Calculated properties

Calculations on the (112̄0) Ca₃Al₂Si₆ surface (space group P3̄m1) with r²SCAN yield a workfunction of 3.95 eV.
With r2SCAN+rVV10, we obtain for Ti3As2S6 (space group R-3m) a formation enthalpy of -1.24 eV per atom.
With r²SCAN, we obtain for the (001) surface of LaReSi (space group P4/nmm) a workfunction of 2.33 eV.
With r2SCAN+rVV10, we obtain for the (001) Ce₃Ni₂B₂N₃ surface (space group I4/mmm) a surface energy γ of 1.23 J/m2.
Calculations on alpha-germanium(II) sulfide with rev-vdW-DF2 yield a formation enthalpy of -0.34 eV per atom. In experiments on it, the formation enthalpy is -0.358 eV/atom (orthorhombic).
Calculations on NC–Si–NH–Si(O)–F dimers at −2% strain with PBE yield an E_strain + E_steric of 1.03 eV per dimer and an ionization energy of 6.69 eV.
Calculations on Sc₂SnC MAX phase with r²SCAN yield a ρ_calc of 5.02 g/cm3, an energy relative to competing phases of -38 meV per atom, an atomization energy per atom of 5.52 eV per atom and a density of states at the Fermi energy of 0.41 per eV per atom.
With PBEsol, we obtain for Si: silicon with 1 C and 2 Si added, structure 942a0e an E − E_start of -0.06 eV.